a shorted capacitor of polar (Pca21) Hf0.5Zr0.5O2 (001) between Ti-ended TiN(111) electrodes, 8 cation planes thick, ordered alloy, rock-salt TiN strained to fit the film, abrupt single-domain model, polarization counted from cubic fluorite, polarized from bottom to top, with one added H atom between cation planes 3 and 4 from the bottom, one per 79 Å², neutral cell
functional: spin-polarized r2SCAN+rVV10 on geometries relaxed without spin
remark: not checked against measurements; the film became distorted at an interface
E<sub>f</sub> of the added H vs. H<sub>2</sub> at 0 K (uncorrected): 2.00 eV